| Crystal | Space group | Theory | Result | experiment |
|---|---|---|---|---|
| Rb2PbBr3Cl | Immm | r2SCAN shifted to the HSE06 gap with spin–orbit coupling | long-wavelength refractive index 1.89; optical dielectric constant 3.58; optical constant n at 589 nm 2.16; Δn(λ → ∞) 0.122; Δn at 589 nm 0.469; direct absorption onset at α = 1 μm⁻¹ 2.04 eV | - |
| Ba2LaLiTe4 | P2/m | r2SCAN+rVV10 shifted to the HSE06 gap | long-wavelength refractive index 2.52; optical dielectric constant 6.37; optical constant n at 589 nm 2.88; Δn(λ → ∞) 0.076; Δn at 589 nm 0.113; direct absorption onset at α = 1 μm⁻¹ 2.31 eV | - |
| Li2O5Si2 | Ccc2 | r2SCAN shifted to the HSE06 gap | long-wavelength refractive index 1.53; optical dielectric constant 2.35; optical constant n at 589 nm 1.54; Δn(λ → ∞) 0.001; Δn at 589 nm 0.001; Abbe number (νd) 82 | refractive index = 1.55 (orthorhombic, at 589 nm, middle principal value) |
| CaCl6Cu2K2 | C2/m | r2SCAN+rVV10 shifted to the HSE06 gap | long-wavelength refractive index 1.70; optical dielectric constant 2.88; optical constant n at 589 nm 1.73; Δn(λ → ∞) 0.035; Δn at 589 nm 0.035; Abbe number (νd) 34 | - |